According to scalar-relativistic r²SCAN, a single gas-phase pair of neutral Ar and Hg atoms (lowest-lying state found, unrestricted orbitals) has a total spin squared ⟨S²⟩ at an interatomic distance of 2.2 Å of 0.00, a total spin squared ⟨S²⟩ at an interatomic distance of 2.4 Å of 0.00, a total spin squared ⟨S²⟩ at an interatomic distance of 2.6 Å of 0.00, a total spin squared ⟨S²⟩ at an interatomic distance of 2.8 Å of 0.00, a total spin squared ⟨S²⟩ at an interatomic distance of 3 Å of 0.00 and a total spin squared ⟨S²⟩ at an interatomic distance of 3.25 Å of 0.00. According to scalar-relativistic r²SCAN, a single gas-phase pair of neutral V and I atoms (lowest-lying state found, unrestricted orbitals) has a total spin squared ⟨S²⟩ at an interatomic distance of 0.7 Å of 2.01, a total spin squared ⟨S²⟩ at an interatomic distance of 0.8 Å of 2.01, a total spin squared ⟨S²⟩ at an interatomic distance of 0.9 Å of 2.00, a total spin squared ⟨S²⟩ at an interatomic distance of 1 Å of 2.01, a total spin squared ⟨S²⟩ at an interatomic distance of 1.1 Å of 6.01 and a total spin squared ⟨S²⟩ at an interatomic distance of 1.2 Å of 6.08. According to scalar-relativistic r²SCAN, a single gas-phase pair of neutral H and Ca atoms (lowest-lying state found, unrestricted orbitals) has a total spin squared ⟨S²⟩ at an interatomic distance of 0.6 Å of 0.76, a total spin squared ⟨S²⟩ at an interatomic distance of 0.7 Å of 0.76, a total spin squared ⟨S²⟩ at an interatomic distance of 0.8 Å of 0.76, a total spin squared ⟨S²⟩ at an interatomic distance of 0.9 Å of 0.75, a total spin squared ⟨S²⟩ at an interatomic distance of 1 Å of 0.75 and a total spin squared ⟨S²⟩ at an interatomic distance of 1.1 Å of 0.75. At the scalar-relativistic r²SCAN level, a single gas-phase pair of neutral S and Kr atoms (lowest-lying state found, unrestricted orbitals) shows a total spin squared ⟨S²⟩ at an interatomic distance of 1.1 Å of 0.00, a total spin squared ⟨S²⟩ at an interatomic distance of 1.2 Å of 0.00, a total spin squared ⟨S²⟩ at an interatomic distance of 1.3 Å of 0.00, a total spin squared ⟨S²⟩ at an interatomic distance of 1.4 Å of 0.00, a total spin squared ⟨S²⟩ at an interatomic distance of 1.5 Å of 0.00 and a total spin squared ⟨S²⟩ at an interatomic distance of 1.6 Å of 0.00. At the scalar-relativistic r²SCAN level, a single gas-phase pair of neutral C and Xe atoms (lowest-lying state found, unrestricted orbitals) shows a total spin squared ⟨S²⟩ at an interatomic distance of 1.6 Å of 2.02, a total spin squared ⟨S²⟩ at an interatomic distance of 1.8 Å of 2.01, a total spin squared ⟨S²⟩ at an interatomic distance of 2 Å of 2.01, a total spin squared ⟨S²⟩ at an interatomic distance of 2.2 Å of 2.01 and a total spin squared ⟨S²⟩ at an interatomic distance of 2.4 Å of 2.01. At the scalar-relativistic r²SCAN level, a single gas-phase pair of neutral Ca and As atoms (lowest-lying state found, unrestricted orbitals) shows a total spin squared ⟨S²⟩ at an interatomic distance of 0.2 Å of 0.75, a total spin squared ⟨S²⟩ at an interatomic distance of 0.25 Å of 0.76, a total spin squared ⟨S²⟩ at an interatomic distance of 0.3 Å of 0.75, a total spin squared ⟨S²⟩ at an interatomic distance of 0.35 Å of 0.75, a total spin squared ⟨S²⟩ at an interatomic distance of 0.4 Å of 0.75 and a total spin squared ⟨S²⟩ at an interatomic distance of 0.45 Å of 3.76. At the scalar-relativistic r²SCAN level, an isolated pair of neutral Nb and Ba atoms (lowest electronic state found, spin-unrestricted) shows a total spin squared ⟨S²⟩ at an interatomic distance of 2.4 Å of 9.04 and a total spin squared ⟨S²⟩ at an interatomic distance of 2.6 Å of 9.26. According to scalar-relativistic r²SCAN, a single gas-phase pair of neutral B and K atoms (lowest-lying state found, unrestricted orbitals) has a total spin squared ⟨S²⟩ at an interatomic distance of 1.3 Å of 2.03, a total spin squared ⟨S²⟩ at an interatomic distance of 1.4 Å of 2.03, a total spin squared ⟨S²⟩ at an interatomic distance of 1.5 Å of 2.04, a total spin squared ⟨S²⟩ at an interatomic distance of 1.6 Å of 2.04, a total spin squared ⟨S²⟩ at an interatomic distance of 1.8 Å of 2.03 and a total spin squared ⟨S²⟩ at an interatomic distance of 2 Å of 2.02.